DFT results

LaY2Mg (space group Immm) by r²SCAN -> Fermi-level density of states 1.29 per eV per atom
NaPuO3 (space group Pnma) by r2SCAN+U -> average volume of sodium atoms by Bader partitioning 8.4 Å^3, average volume of plutonium atoms by Bader partitioning 14.8 Å^3, average volume of oxygen atoms by Bader partitioning 15.1 Å^3
Mn2FePt9 (space group P4/mmm) by r²SCAN -> mean atomic volume 14.9 A^3/atom
TaRhGa (space group P63/mmc) by r²SCAN -> reflectivity (450 nm) 58 %, reflectivity (550 nm) 55 %, reflectivity (633 nm) 57 %, reflectivity (650 nm) 58 %
SrMg9Al2 (space group I41/amd) by r²SCAN -> n(Al 3p) per atom summed over filled states 3.8, barycentre of the filled part of the Al 3p band referenced to the Fermi energy -2.50 eV
YMg4Pt15 (space group P4/mmm) by r²SCAN -> interband contribution to ε2 at 3 eV 14, interband contribution to ε2 at 5 eV 6.1
BaIr2Sn2 (space group I4/mmm), tin-119 Mössbauer spectra by r²SCAN -> Sn IS vs. CaSnO3 or SnO2 1.71 mm/s, QS(Sn) 0.39 mm/s, Sn-site Vzz -4.69 ×10²¹ V/m², quadrupole asymmetry parameter for tin 0.00
Li2LaTa2O7 (space group I4/mmm) by r²SCAN -> n(La 5d) per atom summed over filled states 1.1, barycentre of the filled part of the La 5d band referenced to the Fermi energy -7.10 eV, n(La 4f) per atom summed over filled states 0.3, barycentre of the filled part of the La 4f band referenced to the Fermi energy -4.43 eV, n(Ta 5d) per atom summed over filled states 2.5, barycentre of the filled part of the Ta 5d band referenced to the Fermi energy -7.37 eV
SrCa2MnCl8 (space group P2/m) by r2SCAN+U+rVV10 -> mean atomic volume 27.0 A^3/atom
Y3Mg2RhIr2In (space group Amm2) by r²SCAN -> compression modulus 101 GPa
Y6AgSi2S14 (space group P1) by HSE06 -> computed E_gap 0.75 eV
Zr2Ni2InBi (space group I-42d) by r²SCAN -> n(Zr 4d) per atom summed over filled states 3.1, occupied Zr 4d band center relative to the valence band maximum -1.87 eV, n(Ni 3d) per atom summed over filled states 8.8, occupied Ni 3d band center relative to the valence band maximum -1.92 eV, n(In 5s) per atom summed over filled states 1.2, occupied In 5s band center relative to the valence band maximum -5.81 eV
Sc3Ir3Ge2Si (space group P-62m) by HSE06 -> computed E_gap 0.00 eV
Sc2Mn2Ge2C (space group I4/mmm) by r²SCAN -> compression modulus 97 GPa
GdYO2Se (space group P3m1), 155Gd Mössbauer spectrum by r²SCAN -> δ(Gd) relative to the SmPd3 source 0.51 mm/s, quadrupolar coupling constant at the Gd nucleus -0.29 mm/s, Gd-site Vzz -0.65 ×10²¹ V/m², quadrupole asymmetry parameter for gadolinium 0.01
KIn2Sn2Br7 (space group Imm2) by r2SCAN+rVV10 -> energy separation between the two highest valence bands 0.16 eV